With LC-ωPBE, we obtain for Zn$_{4}$SSe$_{3}$ (#8) an onset of strong absorption (10 per μm) of 7.725 eV, a reflectance at 589 nm of 11.58 %, a refractive index at 589 nm of 2.031, an extinction coefficient at 589 nm of 0.000, a refractive index at 193 nm of 2.342 and an extinction coefficient at 193 nm of 0.000.
With r2SCAN, we obtain for SiGeO$_{4}$ (#5) an electron effective mass of 0.51 m_e.
With r2SCAN, we obtain for the Ti$_{3}$Cu$_{4}$Ge$_{2}$ (10$\bar{1}$0) surface (#189) (15.9 Å film) a density of states within about 0.2 eV of the Fermi level of 0.553 states/eV per atom.
With optB86b-vdW, we obtain for the Ru$_{2}$IrSi$_{3}$ (101) surface (#123) (11.2 Å film) a calculated band gap of 0.00 eV.
Calculations on the Sn$_\text{i}$ (q = 0) defect in PdSnTe$_{4}$ (#10) (24-atom cell) with PBEsol yield a density of states within about 0.4 eV of the Fermi level of 0.465 states/eV per atom.
With Hartree-Fock, we obtain for the Sb$_\text{Te}$ defect (site 1 of 3) in MgCdSTe (#156) (1 in 12) (remark: doubtful: a missing or small moment may come from starting with too little spin, or none) a calculated widest gap near the Fermi level of 2.531 eV and a calculated gap between filled and empty levels of 0.000 eV.
With r2SCAN+rVV10, we obtain for the Co$_\text{As}$ defect (6-fold site) in alpha-As$_{2}$Te$_{3}$ (#12) (1 in 12) a lattice constant a of 14.56 Å, a lattice constant b of 3.986 Å, a lattice constant c of 9.951 Å, a mean distance from the doped site to its 6 nearest neighbours of 2.599 Å and a change in volume per atom of -2.184 %.
With PBEsol, we obtain for Ta4NbW (P4/mmm) a lowest optical phonon at the zone centre (negative if imaginary) of 50.17 cm⁻¹.
Calculations on orthorhombic CaF$_{2}$ with r2SCAN yield a formation energy of -4.23 eV/atom. Experiment gives CaF2 (Fm-3m) a formation enthalpy of -1219.6 kJ/mol.
Calculations on Ag$_{2}$Cu (#164) with vdW-DF-cx yield a density of states within about 0.4 eV of the Fermi level of 0.275 states/eV per atom.
With PBEsol, we obtain for the La$_{2}$WN$_{4}$ (010) surface (#70) (10.6 Å film) an ionization potential of 4.08 eV.
With r2SCAN+rVV10, we obtain for the V$_\text{Ta}$ (q = 0) defect (next to 12 Co, 2 Nb and 2 Ta) in Ta$_{3}$NbCo$_{8}$ (#115) (24-atom cell, from the pure elements) (remark: doubtful: it includes the strain energy of another functional's geometry) a formation energy of 2.81 eV.